Calculated properties

* a rearranged form of amorphous Al2O3 with OH, after adsorbing 7.2 HF per nm², 1.11 nm² cell: r²SCAN+rVV10 (remark: a rebuilt layer, which a real surface needn't reach; from a provisional projection; one patch of a glass that a learned potential made) initial-state average ICOHP of the back bonds to Al left unbroken, for surface O that gains 1 added H neighbors -5.38 eV, mean ICOHP per intact O–Al back bond in the modified surface, surface O carrying 1 added H -5.46 eV